Calculations on O3 on clean amorphous Al2O3 (molecularly adsorbed at 0.90 per nm²) with ωB97M-V//r2SCAN+rVV10 (remark: not checked against measurements; one small patch, and a learned potential made the glass) yield an adsorption energy, defined as E(adsorbate/surface) − E(surface) − E(free adsorbate) of -0.79 eV.

With RPBE//rev-vdW-DF2, we obtain for MoF5 adsorbed on Si-terminated tetragonal MoSi2(112) precovered with 19.4 Mo per nm² (1.24 nm² cell) (remark: the same calculation in rev-vdW-DF2 missed its lab check on clean surfaces; the surface itself rearranges; an adsorbed state may be short-lived; it may split as it lands) an energy of adsorption (negative = exothermic) of -4.64 eV and an adsorption energy penalty vs. the clean surface (positive = weaker binding) of -2.91 eV.

Calculations on N2 on NH-precovered Ru(10-15) (8.9 NH/nm²) (simulation cell of 1.35 nm² in the surface plane) with r2SCAN+rVV10//rev-vdW-DF2 (remark: the same calculation in rev-vdW-DF2 missed its lab check on clean surfaces) yield an energy of adsorption (negative = exothermic) of -0.27 eV and an adsorption energy penalty vs. the clean surface (positive = weaker binding) of 0.92 eV.

Calculations on atomic I adsorbed on Si-terminated Mo3Si(110) precovered with 8.9 Cl per nm² (1.35 nm² cell) with r2SCAN+rVV10//rev-vdW-DF2 (remark: the same calculation in rev-vdW-DF2 missed its lab check on clean surfaces; the layer rearranges into a higher form than its reference, and a lower one may exist) yield an energy of adsorption (negative = exothermic) of -1.15 eV and an adsorption energy penalty vs. the clean surface (positive = weaker binding) of 1.40 eV.

Calculations on H2 on Al/Ni-terminated NiAl(110) in the presence of preadsorbed hydrogen (14.9 × 10¹⁴ atoms/cm²) (simulation cell of 0.94 nm² in the surface plane) with r2SCAN+rVV10//rev-vdW-DF2 (remark: the same calculation in rev-vdW-DF2 missed its lab check on clean surfaces) yield an energy of adsorption (negative = exothermic) of -0.10 eV and an adsorption energy penalty vs. the clean surface (positive = weaker binding) of -0.06 eV.

With r2SCAN+rVV10//rev-vdW-DF2, we obtain for CH3* on Si-terminated NiSi2(111) precovered by CH2CHCH2* at 5.2 nm⁻² (simulation cell of 1.15 nm² in the surface plane) (remark: the same calculation in rev-vdW-DF2 missed its lab check on clean surfaces; the surface itself rearranges; the layer has a lower arrangement that the search missed; the search may have missed a lower arrangement of the layer) an energy of adsorption (negative = exothermic) of -2.14 eV and an adsorption energy penalty vs. the clean surface (positive = weaker binding) of 0.57 eV.

With HSE06-D3//r2SCAN+rVV10, we obtain for Ta(NMe2)5 adsorbed on hydroxylated wurtzite ZnO(10-10), with 3.0 terminal OH, 3.0 bridging OH and 3.0 H2O per nm² (molecularly adsorbed at 0.75 per nm²) (remark: not checked against measurements; the gap nearly closes, so it's sensitive to the cell and method; at best metastable, as a reacted form is lower in r2SCAN+rVV10) an adsorption energy, defined as E(adsorbate/surface) − E(surface) − E(free adsorbate) of -0.96 eV.

Calculations on TiI4 adsorbed at the bare (-111) face of monoclinic ZrO2 (molecularly adsorbed at 0.75 per nm²) with rev-vdW-DF2//r2SCAN+rVV10 (remark: not checked against measurements; at best metastable, as a reacted form is lower in r2SCAN+rVV10) yield an adsorption energy, defined as E(adsorbate/surface) − E(surface) − E(free adsorbate) of -2.70 eV.

Calculations on acetic acid adsorbed on Ge(111), with one H on each top Ge atom (coverage 0.80 per nm², intact) with ωB97M-V//r2SCAN+rVV10 (remark: not checked against measurements) yield an adsorption energy, defined as E(adsorbate/surface) − E(surface) − E(free adsorbate) of -0.25 eV.

With rev-vdW-DF2//r2SCAN+rVV10, we obtain for trisilylamine adsorbed on a free monolayer of WSe2 (coverage 0.66 per nm², intact) (remark: not checked against measurements) an adsorption energy, defined as E(adsorbate/surface) − E(surface) − E(free adsorbate) of -0.45 eV.

Calculations on SiH3Cl adsorbed at 2.9 CH2CHCH2 nm⁻² precoverage on the Ni-terminated δ-Ni2Si(100) surface (axes b<a<c) (simulation cell of 1.05 nm² in the surface plane) with r2SCAN+rVV10//rev-vdW-DF2 (remark: the same calculation in rev-vdW-DF2 missed its lab check on clean surfaces; the layer rearranges into a higher form than its reference, and a lower one may exist) yield an energy of adsorption (negative = exothermic) of -1.17 eV.

With RPBE//rev-vdW-DF2, we obtain for atomic I adsorbed on Rh(111) precovered with 5.0 I per nm² (1.01 nm² cell) (remark: the same calculation in rev-vdW-DF2 missed its lab check on clean surfaces) an energy of adsorption (negative = exothermic) of -1.43 eV and an adsorption energy penalty vs. the clean surface (positive = weaker binding) of 1.21 eV.